Simulation summary

Task: estimate the r2SCAN result for B$_3$O$_2$F$_5$ (P2$_1$/c).
Answer: net magnetization 0.00 μB per atom

Q: What does PBEsol give for TaGeSb (P4/nmm)?
A: The net magnetization is 0.00 μB per atom.